DFT results

We ran DFT (LDA) on MnPd3Zn4 in P4/mmm and found that its density of states within about 0.2 eV of the Fermi level is 0.395 states/eV per atom, its spin polarisation near the Fermi level is -21.23 % and its largest spin moment on one atom is 2.833 μB.
When La5Ag4Cd in P4/mmm, #123 is calculated with OFR2, the density of states within about 0.2 eV of the Fermi level is 1.020 states/eV per atom.
When Co2AlGe in Fm-3m, #225 is calculated with WC, the density of states within about 0.2 eV of the Fermi level is 0.376 states/eV per atom, the mean Fermi velocity is 5.003 10⁵ m/s, the spin polarisation near the Fermi level is 42.10 % and the largest spin moment on one atom is 0.606 μB.
We ran DFT-PBEsol on LaCoSb in I4_1md, #109 and found that its density of states within about 0.2 eV of the Fermi level is 1.075 states/eV per atom, its shear modulus (Hill average) is 17.54 GPa, its Young's modulus (Hill average) is 49.57 GPa, its elastic constant C11 is 124.6 GPa, its elastic constant C12 is 61.82 GPa and its elastic constant C13 is 90.29 GPa.
We ran MS-PBEl on 211 MAX phase Nb2AlC (+3.6% axial strain in the [11-20] direction) and found that its density of states within about 0.2 eV of the Fermi level is 0.392 states/eV per atom.
We ran r2SCAN+rVV10 on Pd2Si in P-62m, #189 ((10-10) in-plane biaxial strain of +1%) and found that its density of states within about 0.2 eV of the Fermi level is 0.202 states/eV per atom, its energy relative to the unstrained cell is 1.300 meV/atom and its mean in-plane stress, positive in tension is 1.443 GPa.
When ZrGe in P63/mmc is calculated with optB88-vdW, the density of states within about 0.2 eV of the Fermi level is 0.376 states/eV per atom and the mean Fermi velocity is 4.515 10⁵ m/s.
We ran DFT (LDA) on Ca4Ni4Al in C2/m, #12 (remark: doubtful) and found that its density of states within about 0.2 eV of the Fermi level is 0.533 states/eV per atom.
We ran HSEsol on CrMnAs2 in Pmn2_1, #31 ((100) in-plane biaxial strain of -0.5%) (remark: doubtful: it relaxed to a cell whose proportions differ from the given one's by over 8%) and found that its density of states within about 0.2 eV of the Fermi level is 0.240 states/eV per atom, its spin polarisation near the Fermi level is 69.52 %, its largest spin moment on one atom is 4.073 μB, its energy relative to the unstrained cell is 0.333 meV/atom and its mean in-plane stress, positive in tension is -0.629 GPa.
We ran hybrid DFT (HSE06) on Rh4Zn3Sn in I4/mmm and found that its density of states within about 0.2 eV of the Fermi level is 0.254 states/eV per atom.
When NaNdO2 in R-3m, #166 is calculated with PBEsol+SOC, the density of states within about 0.2 eV of the Fermi level is 1.109 states/eV per atom, the largest spin moment on one atom is 2.802 μB and the largest orbital moment on one atom, in size is 1.607 μB.
We ran DFT-PBEsol on NbRu4Al3 in Cmmm, #65 (+1.6% biaxial strain parallel to (100), zero out-of-plane strain) and found that its density of states within about 0.2 eV of the Fermi level is 0.501 states/eV per atom, its energy relative to the unstrained cell is 11.50 meV/atom and its mean in-plane stress, positive in tension is 8.008 GPa.